| compound | symmetry | system | method | result |
|---|---|---|---|---|
| N8Si3Zr3 | No. 174 | - | PET-OMAD-S+D3(BJ) (machine-learned potential) | volume 13.0 Å³/atom |
| BaO6SnSrTi | No. 216 | - | MACE-MPA-0 (machine-learned potential) | lowest optical phonon at the zone centre (negative if imaginary) -65.75 cm⁻¹ |
| AgGa2Ti | No. 225 | - | AM05 | density of states within about 0.2 eV of the Fermi level 0.923 states/eV per atom; mean Fermi velocity 2.873 10⁵ m/s; spin polarisation near the Fermi level 29.17 %; largest spin moment on one atom 0.370 μB |
| indium arsenide | - | -1.5% uniaxial strain along [111] | DFT (PBE) | lowest optical phonon at the zone centre (negative if imaginary) 202.8 cm⁻¹ |